Calculated properties

| Compound | Space group | System | Method | Remark | Result |
|---|---|---|---|---|---|
| ScZnAlO4 | R3m, no. 160 | (0001) biaxial strain, ε = -1% | GGA-PBEsol | doubtful | hole conductivity effective mass (directional harmonic mean) 1.786 mₑ |
| Sn2GeSiO8 | P2/m | - | r²SCAN+D3(BJ) | - | hole conductivity effective mass (directional harmonic mean) 1.464 mₑ |
| LaYAl2O6 | P4/mmm | +1.5% shear strain between [110] and [001] | r²SCAN | - | hole conductivity effective mass (directional harmonic mean) 0.861 mₑ; E_strained − E_unstrained 1.201 meV/atom; σ_shear 2.455 GPa |
| zinc-blende BeS | F-43m | -2% uniaxial strain along [001] | PBE+D3(BJ) | - | hole conductivity effective mass (directional harmonic mean) 0.451 mₑ |
| SnO | Pmn21, no. 31 | (010) biaxial strain, ε = -1% | rVV10 | - | hole conductivity effective mass (directional harmonic mean) 0.938 mₑ; E_strained − E_unstrained 1.094 meV/atom; average of the two in-plane principal stresses (tension taken as positive) -0.744 GPa |
| GaB5N4P2 | Amm2 | - | GFN1-xTB (tight binding) | doubtful | hole conductivity effective mass (directional harmonic mean) 0.465 mₑ |
| Hf3ZrO8 | P-4m2 | -0.8% biaxial strain in the (100) plane | BLYP | doubtful | hole conductivity effective mass (directional harmonic mean) 1.191 mₑ |
| Na2H2AsI | Pm, no. 6 | - | GGA-PBE | doubtful | hole conductivity effective mass (directional harmonic mean) 1.099 mₑ |
| Ge2HfN4 | Pm | +1.5% biaxial strain in the (010) plane | GGA-PBEsol | doubtful | hole conductivity effective mass (directional harmonic mean) 1.519 mₑ; E_strained − E_unstrained 5.496 meV/atom |
| Sc2YGa3N6 | Pm, no. 6 | - | GGA-PBEsol | - | hole conductivity effective mass (directional harmonic mean) 0.590 mₑ |
| AlTaO4 | C2/m, no. 12 | (001) biaxial strain, ε = -1.5% | GGA-PBE | - | hole conductivity effective mass (directional harmonic mean) 2.610 mₑ; E_strained − E_unstrained 6.975 meV/atom; average of the two in-plane principal stresses (tension taken as positive) -5.970 GPa |
| ZnHfO3 | R3c, no. 161 | (11-20) biaxial strain, ε = +1% | GGA-PBEsol | - | hole conductivity effective mass (directional harmonic mean) 2.048 mₑ |
| InAlN2 | R3m, no. 160 | - | MS2 | - | hole conductivity effective mass (directional harmonic mean) 0.348 mₑ |
| ScLaBiFeO6 | R3 | +2.4% biaxial strain in the (0001) plane | GGA-PBE | doubtful | hole conductivity effective mass (directional harmonic mean) 6.528 mₑ |
| NaLaHfSnO6 | F-43m, no. 216 | - | r²SCAN | doubtful | hole conductivity effective mass (directional harmonic mean) 1.401 mₑ |
| PbSnHf2O6 | P4/mmm, no. 123 | - | GGA-PBEsol | doubtful | hole conductivity effective mass (directional harmonic mean) 0.422 mₑ |